Calculated properties

compound, space group, system, method, remark, result
amorphous InGaO_x (In/Ga = 2/1), -, "Ga atom (bonded to 4 O; 3.10 Å from the defect) at an O vacancy holding one H (charge +1; as H on metal; the missing O was bonded to 2 In and 1 Ga; nearest metals In at 1.9 Å, In at 2.1 Å, Ga at 2.6 Å, Ga at 3.1 Å and Ga at 3.3 Å)", HSE06 on r²SCAN geometries, such values missed their lab check; a learned potential made the glass, C_Q(⁷¹Ga) 21.6 MHz
isolated slab with 8 metal-atom layers built from bulk antipolar Pbca ZrO2 in the (100) orientation, -, "indexed on a 10.1 × 5.3 × 5.1 Å cell, bare", LDA on r²SCAN+rVV10 geometries, not checked against measurements, surface energy (mean of both faces) 1.95 J/m²; relative energy with the bulk monoclinic (P21/c) phase set to zero 433.8 meV per cation; energy of the parent bulk crystal relative to the bulk monoclinic (P21/c) phase 26.4 meV per cation; magnitude of the vacuum-level offset between the two faces 0.00 eV
the reaction SiH3N(CH3)2* → SiH2N(CH3)2* + H* on Ni-terminated δ-Ni2Si(100) (axes b < a < c), -, -, r²SCAN+rVV10//rev-vdW-DF2, not checked against measurements, reaction energy with each species adsorbed separately -0.59 eV
alpha-phase Al2O3 with a clean exposed (0001) plane, -, "ordered monolayer of the thiol C6HF5S (R-SH → RS* + H*, R = pentafluorophenyl, H* on a surface anion)", optB88-vdW on rev-vdW-DF2 geometries, "this kind of calculation missed its lab check; at one density or more, a surface atom has sunk, which raises the work function, and another form may be as low", "packing density with the lowest energy per molecule among 2.04, 2.56 and 3.41 2.04 molecules/nm²"
"gas-phase electron–ReO3F collision process yielding the ReO2F⁺ fragment ion, a neutral O atom and 2 free electrons", -, -, CCSD(T)//ωB97X-D3(BJ), not checked against measurements; some of this molecule's thresholds have a large triples correction, thermochemical threshold at 0 K 16.04 eV
[Mn(C2H2N3)(H2O)5]+ (solvent: water), -, "octahedral, sextet, ligand bound by 1 ring N; ligand, in any protonation state: 1,2,4-triazole", B3LYP-D4/C-PCM with no outer waters, -, max. harmonic vib. freq. 3832 cm-1
aqueous half-reaction [MoO2F3(H2O)]⁻ + e⁻ ⇌ [MoOF3(OH)2]²⁻, -, -, PBE0-D3(BJ)/SMD//B3LYP-D4 with no outer waters and a literature proton hydration energy, the same calculation in ωB97M-V/SMD missed its lab check; the method's mean absolute error on like measurements is 0.38 V, standard reduction potential vs. SHE -0.55 V
α-quartz SiO2, -, "Al–F complex (Al_Si–F_i), charge -1, spin 1/2, about C1 symmetry, nucleus: Si with 4 O at 1.63 to 1.70 Å and 1 F at 1.75 Å, 1.7 Å from the atom with the most spin", HSE06 hybrid DFT, the isotropic part lacks core polarization, isotropic ²⁹Si hyperfine parameter A_iso 29.2 MHz; anisotropic HF interaction constant b for ²⁹Si (defined by A∥ = a + 2b) -1.24 MHz
RhZn13, C2/m, -, RPBE//rev-vdW-DF2, not checked against measurements, "Gibbs formation energy at 200 °C, harmonic phonons -0.119 eV atom⁻¹; Gibbs formation energy at 300 °C, harmonic phonons -0.118 eV atom⁻¹; Gibbs formation energy at 400 °C, harmonic phonons -0.117 eV atom⁻¹"
a-InGaZnO4 at a low density of 4.75 g/cm³, -, "O atom (bonded to 2 Ga and 1 Zn; 3.91 Å from the defect) at interstitial H (charge -1; as a hydroxyl; nearest metals Ga at 2.4 Å, Ga at 2.5 Å, Zn at 2.5 Å, Zn at 3.2 Å and In at 3.4 Å)", LAK on r²SCAN geometries, "such values missed their lab check; a learned potential made the glass; metals trap two of the electrons, and in HSE06 such forms are almost never as stable as charge +1; includes a lasting rearrangement of the glass", electric quadrupole coupling constant C_Q of the O-17 nucleus 3.72 MHz
aqueous cleavage of the Si-Cl bond of Si(OSiH3)(OH)2-Cl (a cluster model of SiO2 with leftover Cl) by water, -, "3 further explicit waters, in pure water, direct path with no adduct", DLPNO-CCSD(T)/CBS//B3LYP-D4 plus ωB97M-V/SMD solvation, this method missed its lab check; the change with temperature is unreliable, log10 of the Eyring rate constant per bond (s⁻¹) in pure water at 80 °C 4.9; log10 of the Eyring rate constant per bond (s⁻¹) in pure water at 160 °C 4.9
ScAl, Pm-3m, Sc interstitial (Sc_i), RPBE, not checked against measurements; its lowest form is Sc on Al's site plus Al interstitial, effective defect formation energy in the stoichiometric compound at 300 °C 3.37 eV; binding energy Eb for Sc on Al's site and Al interstitial (energy released on pairing) 0.25 eV
gaseous Fe(OH)(Me-amd)⁺, -, "sextet, cation of: (N,N'-dimethylacetamidinato)(hydroxo)iron", ωB97X-D3(BJ), -, ZPE 3.926 eV
antiparallel bilayer of ZrSe2 on GaSe with its upper layer shifted 7/12 of the cell's long diagonal from AbbA AcB stacking, -, "sites lettered from the bottom, anions in capitals, strained to a common lattice, AbbA BaC is at 1/3", r²SCAN+rVV10, not checked against measurements, total energy relative to the AbbA BaC-stacked bilayer -4.32 meV per unit cell; vertical separation between the closest atomic planes of neighboring layers 3.225 Å; electrostatic potential step Δφ across the slab (vacuum above minus below) -88.2 mV
ZnTe, F-43m, "vacancy-type Frank partial dislocation, Burgers vector 1/3⟨111⟩, line along ⟨110⟩, fault plane (111), lowest core structure found, dipole array with cores 20 Å apart", r2SCAN meta-GGA, not checked against measurements, "minimum bond angle at the Te core 77 degrees; θ_max at the Te core 137 degrees; minimum relative change in atomic Voronoi volume at the Te core, relative to bulk -9.8 %; max. ΔV/V_bulk of the atomic Voronoi cells at the Te core 20.2 %"
MoCl on B-precovered Mo(110) (23.2 B/nm²), -, 1.12 nm² cell, optB88-vdW//rev-vdW-DF2, the same calculation in rev-vdW-DF2 missed its lab check on clean surfaces, "formation energy, ΔE_form, using solid Mo, HCl gas and H2 gas as references -2.97 eV; adsorption energy difference from the bare surface (positive if weaker) -2.11 eV"